Simulation summary

formula, symmetry, system, functional, result
Li2CuIn2AlTe6(1 1 0) surface, I-42d, -, r²SCAN, surface energy 0.3 J m⁻²
intermetallic IrPt, R-3m, -, r²SCAN, volume per atom 15 A^3/atom
BaWO4-II, -, -, r²SCAN, rigidity modulus 33 GPa; elastic modulus (E) 84 GPa
cesium barium tungsten oxide Cs2BaW2O8, C2/c, (1 0 0) surface plane, r²SCAN, surface energy 0.2 J m⁻²
BeSiAs2, Pmc2_1, -, r²SCAN, volume per atom 19 A^3/atom
LiNbO2, P63/mmc, temperature: 300, Boltzmann equation in r2SCAN, "avg. lattice thermal conductivity (LTC) at 300 K with the r2SCAN meta-GGA 20.1 W/m·K; κ_lat along the lowest-conductivity axis (T = 300 K, BTE, r²SCAN) 5.29 W/m·K; highest-to-lowest directional ratio of lattice thermal conductivity κl at 300 K obtained by solving the BTE with r2SCAN force constants 5.21; ⟨Γ/ω⟩ (phonon BTE, r2SCAN, 300 K) 1.60 %; ratio of coherence conductivity κc to total lattice thermal conductivity κL at 300 K (BTE with the r2SCAN functional) 1.00 %"
Li5MgVNiAs4, I222, -, r2SCAN+rVV10, volume per atom 17 A^3/atom
vanadium cobalt beryllium boride V3CoBe3B2, P-62m, "(10-11) surface plane, no spin", r²SCAN, surface energy 3.4 J m⁻²
intermetallic La5Rh3, I-4, -, r²SCAN, calculated density 7.30 g/cm³; formation energy ΔEcp relative to the most competing phases -9 meV atom⁻¹; cohesive energy (E_coh) 5.17 eV atom⁻¹; electronic DOS g(EF) 0.68 per eV per atom
AgCdTiNbO6, R3, -, HSE06, volume per atom 12 A^3/atom
VWMo, P3m1, spin-orbit: if heavy, "the Boltzmann equation for a metal (r2SCAN, scaled by Ziman's formula, with PBEsol's spin-orbit correction)", "ρph(77 K) from Ziman's formula (r2SCAN, with any SOC correction) 0.54 micro-ohm cm"
potassium copper indium selenide K4CuIn5Se10, I-4, -, "r2SCAN+rVV10, an upper bound", E_nonpolar − E_polar 0.0 meV atom⁻¹; energy barrier for polarization reversal 0.0 meV atom⁻¹
InSb2Se2S2Cl, C2/m, -, r2SCAN+rVV10, magnetic moment per atom 0.0 μB per atom
TiSeS, R3m, -, r2SCAN+rVV10, magnetic moment per atom 0.0 μB per atom
potassium copper oxide K5Cu3O4, P2_1, temperature: 300, Boltzmann equation in r2SCAN+U, "average κ_lat (r2SCAN+U, 300 K) 0.84 W/m·K; lattice thermal conductivity along the least conductive direction at 300 K (BTE, r2SCAN+U) 0.76 W/m·K; κ_lat anisotropy ratio (max/min) at 300 K from BTE calculations using r2SCAN with a Hubbard U correction 1.26; mean fractional linewidth ⟨Γ/ω⟩ at T = 300 K from the r2SCAN+U phonon Boltzmann equation 5.46 %; κC/(κP + κC) at T = 300 K (r2SCAN+U phonon BTE) 38.64 %"
Sc2AsTe, P6_3/mmc, -, "r2SCAN+rVV10, harmonic", "lowest Γ-point optical phonon frequency (r2SCAN, negative if imaginary) 83 cm-1; highest q = 0 phonon frequency from the analytic part of the r2SCAN dynamical matrix 267 cm-1; DFT (r2SCAN) frequency of the lowest-lying period-doubling lattice mode (imaginary taken as negative) 45 cm-1; largest imaginary phonon frequency (r2SCAN, given as negative, 0 if none) 0 cm-1; max. phonon freq. (r2SCAN) 267 cm-1; first moment of the normalized r2SCAN phonon density of states 173 cm-1"